Relaxed structures from a DFT study of interstitial Mg at the perfect basal screw dislocation in AlN (P63mc)

They can include metastable forms and reference structures, such as a clean host or a free molecule. Learned potentials proposed many of the starting structures, and made any amorphous part.

The defect in the dipole's cell (Al288MgN288, charge +2), relaxed in r2SCAN:
577
Lattice="16.2484 -14.9327 1.5532 16.1962 14.9327 -1.5536 0 0 12.4276" pbc="T T T"
N 22.723 7.208 -0.628
Al 10.144 7.737 -0.628
Al 22.71 5.327 -0.534
N 11.938 7.164 -0.452
Al 20.929 7.795 -0.47
Al 11.964 10.202 -0.463
N 20.926 4.713 -0.38
Al 11.949 5.27 -0.399
N 17.342 7.175 -0.37
Al 15.548 7.756 -0.367
N 15.557 9.648 -0.367
N 20.94 9.685 -0.449
Al 17.347 10.254 -0.355
N 15.547 4.681 -0.292
Al 17.334 5.283 -0.302
N 17.351 12.148 -0.281
Al 15.567 12.733 -0.258
N 11.928 2.196 -0.176
Al 20.888 2.826 -0.246
N 17.322 2.192 -0.144
Al 15.529 2.786 -0.15
N 15.553 -0.299 0.101
N 20.939 -0.303 0.096
Al 17.33 0.296 0.062
Al 22.661 0.362 0.094
Mg 25.367 0.234 0.154
Al 11.956 0.294 0.151
N 3.772 2.21 0.188
Al 15.545 -2.197 0.251
Al 20.933 -2.211 0.318
Al 29.064 2.793 0.263
N 11.96 -2.792 0.36
N 10.2 -0.297 0.352
N 22.729 -2.775 0.5
Al 10.176 -2.181 0.511
Al 7.441 2.798 0.51
Al 22.74 -4.693 0.564
N 25.396 2.288 0.568
N 7.437 4.7 0.569
N 10.158 -5.256 0.651
Al 25.435 5.283 0.7
N 26.405 -5.298 0.888
Al 6.536 -4.648 0.949
Al 9.226 5.272 0.94
N 9.217 7.181 0.919
Al 23.642 7.791 0.903
N 6.527 -2.753 0.974
Al 26.462 -2.226 1.037
N 23.632 4.72 0.998
Al 23.654 2.834 1.064
N 20.032 7.191 1.099
Al 12.859 7.734 1.105
N 12.872 9.619 1.092
Al 20.034 10.268 1.123
N 28.229 -2.847 1.204
Al 4.739 -2.183 1.182
N 9.178 2.202 1.226
N 12.853 4.687 1.184
Al 14.649 5.268 1.247
Al 20.022 5.303 1.179
N 14.651 7.161 1.187
Al 18.237 7.773 1.177
N 18.244 9.665 1.19
Al 14.665 10.228 1.187
Al 6.484 0.338 1.311
N 20.005 2.194 1.339
N 18.238 4.69 1.257
N 14.683 12.121 1.277
Al 18.244 12.744 1.284
N 26.605 -0.42 1.437
N 4.724 -0.287 1.383
N 14.629 2.193 1.421
Al 12.84 2.792 1.363
Al 18.214 2.795 1.386
N 31.813 -0.302 1.458
Al 1.143 0.305 1.476
Al 28.271 0.274 1.48
N 18.25 -0.302 1.634
Al 14.646 0.293 1.637
Al 20.021 0.305 1.616
N 14.65 -12.741 1.711
Al 18.238 -12.133 1.713
N 12.871 -0.298 1.722
N 14.653 -2.791 1.824
Al 18.234 -2.203 1.797
N 23.794 -0.302 1.763
N 28.155 2.185 1.814
Al 4.68 2.814 1.781
N 18.245 -10.235 1.851
Al 14.654 -9.654 1.886
Al 20.038 -9.644 1.922
N 14.646 -7.76 1.931
Al 18.239 -7.171 1.924
N 18.243 -5.274 1.902
Al 14.648 -4.686 1.918
N 20.028 -2.794 1.87
Al 12.861 -2.194 1.884
Al 9.222 0.285 1.897
N 6.438 2.195 1.936
N 12.858 -10.248 1.978
N 20.037 -7.75 1.995
Al 12.854 -7.167 2.02
N 12.857 -5.276 2.017
Al 20.032 -4.696 1.953
Al 23.695 -2.232 2.043
N 23.665 -5.296 2.135
N 9.237 -2.764 2.112
Al 26.383 2.824 2.066
Al 6.5 5.273 2.112
N 9.234 -7.752 2.223
Al 23.661 -7.198 2.194
Al 9.247 -4.661 2.219
N 26.366 4.701 2.223
Al 25.461 -4.752 2.405
N 7.453 -5.245 2.478
N 25.442 -2.87 2.473
Al 7.458 -2.17 2.515
N 10.156 4.697 2.542
N 22.728 7.192 2.48
Al 10.142 7.755 2.485
Al 22.722 5.303 2.56
Al 20.935 7.787 2.636
Al 11.992 10.175 2.642
N 3.834 -2.772 2.736
N 7.504 -0.275 2.721
N 22.677 2.168 2.694
N 20.934 4.7 2.729
Al 11.947 5.278 2.71
N 11.935 7.179 2.657
N 17.342 7.173 2.737
Al 15.548 7.754 2.741
N 15.555 9.647 2.744
N 20.943 9.679 2.659
Al 29.161 -2.219 2.776
Al 25.554 0.264 2.811
Al 10.152 2.806 2.767
N 15.547 4.681 2.816
Al 17.335 5.281 2.804
Al 17.346 10.252 2.752
N 17.35 12.146 2.829
N 11.927 2.199 2.931
Al 20.907 2.809 2.851
Al 15.565 12.729 2.853
N 2.04 -0.29 3.005
N 29.196 -0.329 2.991
Al 3.817 0.32 2.986
Al 30.938 0.294 3.043
N 17.322 2.19 2.96
Al 15.53 2.786 2.957
N 17.343 -12.73 3.247
N 15.556 -0.3 3.206
N 20.968 -0.314 3.202
Al 17.335 0.294 3.162
Al 22.723 0.309 3.156
Al 15.556 -12.139 3.28
Al 11.956 0.296 3.258
N 3.775 2.212 3.297
N 15.551 -10.245 3.424
Al 17.345 -9.65 3.414
Al 17.34 -4.689 3.448
N 17.345 -2.79 3.364
Al 15.549 -2.199 3.358
Al 20.928 -2.219 3.41
Al 29.064 2.777 3.374
N 20.95 -10.218 3.477
N 17.341 -7.755 3.474
Al 15.545 -7.172 3.484
N 15.549 -5.277 3.473
N 20.943 -5.283 3.526
N 11.959 -2.796 3.467
N 10.2 -0.297 3.459
Al 11.962 -9.65 3.567
N 11.946 -7.759 3.586
Al 20.941 -7.182 3.564
Al 11.953 -4.688 3.577
Al 22.731 -4.725 3.646
N 22.712 -2.824 3.563
Al 10.176 -2.181 3.618
N 25.409 2.114 3.609
Al 7.441 2.8 3.617
N 22.747 -7.75 3.738
N 7.439 4.702 3.676
Al 10.152 -7.164 3.757
N 10.157 -5.267 3.758
Al 25.441 5.276 3.807
Al 26.518 -2.392 3.939
N 26.4 -5.254 4.007
Al 9.224 5.281 4.047
N 9.214 7.196 4.025
Al 23.643 7.792 4.004
Al 6.538 -4.651 4.054
N 6.528 -2.755 4.08
N 26.576 -0.514 4.136
Al 23.658 2.785 4.132
N 23.648 4.677 4.099
N 20.031 7.187 4.203
Al 12.857 7.739 4.222
N 12.868 9.627 4.217
Al 20.034 10.267 4.228
N 28.264 -2.879 4.291
Al 4.739 -2.184 4.29
N 9.178 2.202 4.332
N 12.851 4.693 4.292
Al 20.021 5.298 4.278
N 14.648 7.164 4.295
Al 18.236 7.772 4.283
N 18.243 9.665 4.299
Al 14.663 10.229 4.298
Al 6.485 0.338 4.419
N 20.006 2.187 4.436
N 18.237 4.688 4.363
Al 14.648 5.27 4.354
N 14.664 12.124 4.387
Al 18.242 12.744 4.392
N 4.726 -0.288 4.493
Al 28.238 0.24 4.53
N 14.627 2.194 4.526
Al 12.839 2.795 4.47
Al 18.214 2.793 4.488
N 31.816 -0.307 4.579
Al 1.145 0.303 4.59
N 18.251 -0.305 4.735
Al 14.645 0.294 4.74
Al 20.021 0.298 4.705
N 14.659 -12.74 4.826
Al 18.24 -12.132 4.823
N 12.871 -0.299 4.826
N 14.652 -2.793 4.929
Al 18.241 -2.206 4.905
N 23.713 -0.429 4.914
N 28.12 2.135 4.919
Al 4.682 2.814 4.89
N 18.246 -10.235 4.96
Al 14.653 -9.66 4.998
Al 20.038 -9.644 5.032
N 14.644 -7.765 5.041
Al 18.239 -7.17 5.033
N 18.246 -5.272 5.011
Al 14.647 -4.688 5.025
N 20.045 -2.792 4.984
Al 12.861 -2.195 4.988
Al 9.222 0.285 5.004
N 6.439 2.195 5.043
N 12.858 -10.264 5.097
N 20.037 -7.749 5.106
Al 12.851 -7.173 5.13
N 12.856 -5.281 5.125
Al 20.037 -4.697 5.063
Al 23.543 -2.347 5.144
N 9.238 -2.765 5.218
Al 26.344 2.716 5.173
Al 6.501 5.276 5.217
N 9.234 -7.762 5.335
Al 23.665 -7.169 5.309
N 23.675 -5.231 5.259
Al 9.248 -4.662 5.322
N 26.342 4.625 5.326
Al 25.472 -4.693 5.53
Al 25.483 -0.712 5.481
N 7.455 -5.246 5.583
N 25.456 -2.692 5.567
Al 7.458 -2.171 5.621
N 10.155 4.697 5.646
Al 22.713 5.312 5.645
N 22.725 7.195 5.575
Al 10.136 7.769 5.593
Al 20.932 7.79 5.738
N 3.833 -2.773 5.843
N 7.505 -0.276 5.828
N 22.685 2.178 5.801
N 20.93 4.699 5.831
Al 11.944 5.282 5.818
N 11.928 7.185 5.766
N 17.339 7.175 5.843
Al 15.546 7.758 5.85
N 20.942 9.68 5.764
Al 11.973 10.201 5.759
Al 29.134 -2.234 5.885
Al 10.151 2.806 5.872
Al 20.89 2.812 5.945
N 15.545 4.682 5.922
Al 17.333 5.282 5.908
N 15.552 9.652 5.855
Al 17.343 10.254 5.86
N 17.339 12.149 5.935
N 11.927 2.198 6.037
Al 15.552 12.731 5.961
N 2.038 -0.292 6.118
N 29.129 -0.342 6.073
Al 3.816 0.319 6.095
Al 30.899 0.283 6.14
N 17.32 2.19 6.063
Al 15.527 2.787 6.062
Al 22.663 0.332 6.235
N 15.552 -0.3 6.309
N 20.936 -0.309 6.312
Al 17.329 0.294 6.263
N 17.343 -12.732 6.357
Al 15.555 -12.143 6.392
Al 11.956 0.295 6.364
N 3.774 2.211 6.403
N 15.553 -10.249 6.536
Al 17.345 -9.651 6.523
N 17.343 -2.791 6.468
Al 15.547 -2.199 6.462
Al 20.923 -2.215 6.546
Al 29.042 2.779 6.472
N 20.952 -10.217 6.585
N 17.341 -7.755 6.581
Al 15.545 -7.172 6.59
N 15.549 -5.277 6.579
N 20.952 -5.275 6.637
Al 17.339 -4.689 6.554
N 11.959 -2.794 6.572
N 10.2 -0.297 6.565
Al 11.941 -9.671 6.671
N 11.935 -7.774 6.694
Al 20.944 -7.178 6.672
Al 11.953 -4.683 6.681
Al 10.176 -2.181 6.724
Al 7.441 2.799 6.723
N 22.749 -7.746 6.84
Al 22.736 -4.709 6.807
N 22.73 -2.793 6.757
N 7.438 4.702 6.781
Al 10.149 -7.155 6.861
N 10.158 -5.263 6.862
N 25.332 2.319 6.901
Al 25.429 5.285 6.903
N 26.386 -5.23 7.109
N 26.452 -0.451 7.096
N 9.216 7.19 7.13
Al 23.638 7.79 7.109
Al 6.538 -4.652 7.159
N 6.528 -2.756 7.186
N 23.612 4.753 7.211
Al 9.225 5.279 7.153
Al 26.465 -2.337 7.284
Al 23.539 2.907 7.281
N 20.031 7.192 7.307
Al 12.851 7.748 7.331
N 12.858 9.638 7.321
Al 20.032 10.27 7.333
N 28.229 -2.837 7.418
Al 4.739 -2.184 7.396
N 9.177 2.2 7.437
N 12.851 4.69 7.396
Al 20.017 5.306 7.382
N 14.643 7.168 7.402
Al 18.234 7.775 7.388
N 18.242 9.667 7.404
Al 14.654 10.236 7.408
Al 6.485 0.338 7.526
N 19.999 2.199 7.543
N 18.234 4.692 7.468
Al 14.646 5.273 7.461
N 14.651 12.134 7.497
Al 18.238 12.745 7.496
N 4.726 -0.288 7.599
Al 28.186 0.259 7.612
Al 25.175 0.666 7.571
N 14.629 2.194 7.633
Al 12.839 2.794 7.576
Al 18.205 2.798 7.593
N 31.786 -0.304 7.678
Al 1.127 0.302 7.693
N 18.23 -0.303 7.839
Al 14.646 0.293 7.847
Al 19.988 0.31 7.81
N 14.633 -12.748 7.928
Al 18.24 -12.133 7.931
N 12.871 -0.299 7.933
N 14.653 -2.791 8.035
Al 18.23 -2.204 8.013
N 23.684 -0.264 8.046
N 28.084 2.162 8.02
Al 4.68 2.813 7.996
N 18.248 -10.235 8.068
Al 14.649 -9.659 8.101
Al 20.039 -9.643 8.139
N 14.641 -7.764 8.146
Al 18.239 -7.171 8.14
N 18.243 -5.274 8.117
Al 14.648 -4.686 8.13
N 20.027 -2.796 8.093
Al 12.862 -2.194 8.095
Al 9.222 0.284 8.11
N 6.438 2.194 8.149
N 12.848 -10.263 8.201
N 20.039 -7.746 8.213
Al 12.851 -7.166 8.229
N 12.856 -5.277 8.227
Al 20.032 -4.698 8.172
N 9.238 -2.764 8.323
Al 23.682 -2.23 8.314
Al 6.499 5.27 8.325
N 9.234 -7.755 8.433
Al 23.664 -7.181 8.422
N 23.674 -5.268 8.375
Al 9.246 -4.66 8.428
Al 26.383 2.901 8.37
N 26.352 4.74 8.452
N 7.454 -5.247 8.688
Al 25.466 -4.71 8.673
Al 7.458 -2.17 8.727
N 22.721 7.217 8.693
Al 10.139 7.753 8.706
N 25.456 -2.789 8.753
N 10.156 4.692 8.751
Al 22.7 5.343 8.778
Al 20.926 7.798 8.848
N 3.83 -2.771 8.948
N 7.505 -0.275 8.934
N 22.641 2.222 8.93
N 20.919 4.72 8.941
Al 11.946 5.276 8.924
N 11.933 7.173 8.873
N 17.34 7.177 8.95
N 20.939 9.686 8.87
Al 11.957 10.214 8.868
Al 29.118 -2.217 9.016
Al 10.152 2.802 8.978
N 15.546 4.682 9.028
Al 17.333 5.284 9.017
Al 15.545 7.76 8.955
N 15.552 9.653 8.957
Al 17.343 10.256 8.966
N 17.34 12.151 9.04
N 11.928 2.196 9.143
Al 20.859 2.839 9.067
Al 15.553 12.734 9.068
N 2.032 -0.29 9.217
N 29.072 -0.318 9.169
Al 3.812 0.318 9.199
Al 30.871 0.284 9.243
N 17.322 2.193 9.173
Al 15.528 2.787 9.17
N 15.551 -0.299 9.419
N 20.875 -0.315 9.407
Al 17.328 0.295 9.376
Al 22.553 0.374 9.399
N 17.334 -12.733 9.46
Al 15.546 -12.145 9.492
Al 11.957 0.294 9.471
N 3.771 2.209 9.508
N 15.549 -10.25 9.638
Al 17.343 -9.651 9.628
N 17.34 -2.789 9.578
Al 15.545 -2.197 9.57
Al 20.922 -2.22 9.642
Al 29.052 2.785 9.582
N 20.95 -10.221 9.692
N 17.339 -7.756 9.687
Al 15.543 -7.17 9.696
N 15.548 -5.275 9.685
N 20.952 -5.27 9.743
Al 17.338 -4.688 9.662
N 11.96 -2.794 9.678
N 10.2 -0.298 9.671
Al 11.963 -9.626 9.779
N 11.944 -7.745 9.798
Al 20.946 -7.175 9.781
Al 11.954 -4.683 9.788
N 22.728 -2.778 9.833
Al 10.176 -2.182 9.831
Al 7.44 2.793 9.829
N 22.746 -7.758 9.949
Al 22.74 -4.695 9.898
N 25.331 2.224 9.903
N 7.436 4.691 9.887
Al 10.148 -7.151 9.967
N 10.156 -5.259 9.968
Al 25.425 5.33 10.033
Al 25.087 0.402 10.118
N 26.394 -5.273 10.229
N 9.21 7.17 10.237
Al 23.634 7.809 10.224
Al 6.536 -4.649 10.265
N 6.527 -2.754 10.291
N 23.627 4.74 10.318
Al 9.222 5.267 10.258
Al 26.435 -2.23 10.382
Al 23.561 2.88 10.409
N 20.029 7.198 10.418
Al 12.855 7.745 10.432
N 12.865 9.634 10.419
Al 20.033 10.271 10.442
N 28.208 -2.829 10.528
Al 4.738 -2.184 10.501
N 9.178 2.198 10.545
N 12.854 4.684 10.502
Al 20.014 5.313 10.5
N 14.647 7.165 10.508
Al 18.233 7.777 10.497
N 18.242 9.668 10.509
Al 14.656 10.236 10.512
Al 6.484 0.336 10.632
N 18.234 4.692 10.577
Al 14.647 5.271 10.567
N 14.66 12.131 10.602
Al 18.242 12.746 10.601
N 26.515 -0.399 10.678
N 4.724 -0.288 10.703
N 14.63 2.192 10.741
N 20 2.199 10.662
Al 12.841 2.79 10.683
Al 18.206 2.798 10.707
N 31.785 -0.301 10.772
Al 1.126 0.303 10.794
Al 28.208 0.289 10.794
Al 19.991 0.307 10.941
N 14.632 -12.748 11.029
Al 18.237 -12.133 11.034
N 12.871 -0.299 11.041
N 18.231 -0.302 10.956
N 23.632 -0.259 11.027
Al 14.646 0.293 10.957
N 14.652 -2.789 11.143
Al 18.231 -2.203 11.121
N 28.118 2.194 11.127
Al 4.679 2.811 11.101
N 18.246 -10.236 11.172
Al 14.653 -9.655 11.207
Al 20.037 -9.643 11.244
Al 18.239 -7.169 11.245
N 18.243 -5.272 11.224
Al 14.648 -4.684 11.238
N 20.03 -2.79 11.2
Al 12.861 -2.194 11.203
Al 9.222 0.282 11.216
N 12.856 -10.254 11.295
N 14.643 -7.761 11.252
N 20.037 -7.747 11.318
Al 12.854 -7.159 11.342
N 12.857 -5.271 11.337
Al 20.033 -4.693 11.279
N 6.437 2.192 11.257
N 9.239 -2.763 11.431
Al 23.665 -2.232 11.388
Al 6.497 5.265 11.427
N 9.227 -7.725 11.546
Al 23.664 -7.181 11.525
N 23.674 -5.267 11.471
Al 9.247 -4.659 11.537
Al 26.36 2.82 11.461
N 26.355 4.704 11.525
N 7.451 -5.234 11.799
Al 25.471 -4.697 11.766
Al 7.457 -2.172 11.834
N 25.44 -2.782 11.862
N 10.156 4.69 11.861
N 7.504 -0.277 12.041
N 22.668 2.21 12.036
N 3.833 -2.77 12.055
Al 29.125 -2.214 12.115
Al 10.152 2.801 12.086
N 2.034 -0.289 12.319
N 29.141 -0.316 12.301
Al 3.813 0.319 12.304
Al 30.907 0.291 12.359
N 17.335 -12.733 12.564
Al 15.549 -12.143 12.597
N 15.55 -10.248 12.742
Al 17.344 -9.65 12.733
N 17.339 -2.789 12.685
N 20.948 -10.224 12.797
N 17.34 -7.755 12.793
Al 15.545 -7.169 12.803
N 15.548 -5.275 12.792
N 20.952 -5.273 12.848
Al 17.338 -4.687 12.769
Al 11.956 -9.644 12.88
N 11.942 -7.753 12.903
Al 20.946 -7.177 12.884
Al 11.954 -4.681 12.898
N 22.743 -7.766 13.05
Al 10.151 -7.148 13.081
